According to DFT (LDA), a sheet of ZrVAs2Cl2 in Pm (2 layers) has a DOS within ~0.2 eV of E_F of 0.667 states/eV per atom, a spin polarization near the Fermi level of 39.87 % and a maximum site-projected spin moment of 0.708 μ_B.
In the lab, bulk Nb (Im-3m) shows a band gap of 0 eV (a metal, no gap). According to DFT (LDA), the (110) facet of niobium (Nb) (7.0 Å film) has a calculated E_gap of 0.00 eV.
At the DFT-PBEsol level, the (001) surface of CrSi in P213 (4.5 Å film) (remark: doubtful) shows an average nearest-neighbor distance of 2.239 Å, a film thickness measured between the outermost atomic centers of 2.730 Å and a shortest interatomic distance of 2.146 Å.
Experiment gives bulk BP (adamantine, F-43m) a band gap of 2.0 eV (300 K). According to DFT-HSE06, zincblende boron phosphide(110) surface (9.6 Å film) has a calculated E_gap of 1.29 eV.
According to DFT-PBEsol, the (001) surface of SnGe in Pmma (12.3 Å film, hydrogen-capped) has a workfunction of 4.51 eV.
At the rev-vdW-DF2 level, a free-standing 2D crystal of orthorhombic lead(II) bromide (PbBr2) in Pnma (2 layers) shows an electron band mass of 0.32 mₑ.
According to PET-OMat-S (machine-learned potential), monoclinic CoIrSi2(100) surface in P2_1 (9.1 Å film) has a surface energy of 1.97 J/m2.
According to PET-OMAD-S (machine-learned potential), a Ga atom occupying a Si lattice site (Ga_{Si}) (site 2 of 4) in orthorhombic ordered Si1.5Ge0.5C in Pmm2 (1 in 12) has a substitution energy of -0.26 eV.